Simulation summary

Task: estimate the rev-vdW-DF2 result for substitutional S at a lattice site 0.7 Å below the stepped Mo(321) surface.
Answer: height of S above the clean surface's top atoms -0.54 Å, displacement of S from the lattice site 0.78 Å, distance from S to the nearest Mo 2.44 Å, Bader charge of S -0.91 e and largest displacement of a host atom 0.14 Å

Task: estimate the ωB97M-V//ωB97X-D3(BJ) result for the Rh(CO)3⁻ + SiH3 dissociation channel of gas-phase Rh(SiH3)(CO)3⁻ (remark: not checked against measurements).
Answer: dissociation energy at 0 K 2.23 eV

Q: What does r2SCAN-D4//ωB97X-D3(BJ) give for gaseous InCl(OiPr) (name: chloro(isopropoxo)indium) (remark: not checked against measurements)?
A: The vertical ionization energy is 8.27 eV, the vertical electron affinity is 2.12 eV, the adiabatic electron affinity is 2.83 eV and the anion vertical detachment energy is 3.22 eV.

Q: What does DFT-r2SCAN give for polar orthorhombic (Pca21) ZrO2 with Ge on 6.25% of the cation sites ((111) film at -1% biaxial strain, one quasi-random Zr30Ge2O64 cell, single domain, axis 1 the long one and 3 along the polarization as counted from fluorite) (remark: not checked against measurements)?
A: The piezoelectric constant e33 is -2.01 C/m², the piezoelectric constant e31 is -2.29 C/m², the piezoelectric constant e32 is -2.26 C/m², the piezoelectric constant e15 is -0.39 C/m² and the piezoelectric constant e24 is 1.01 C/m².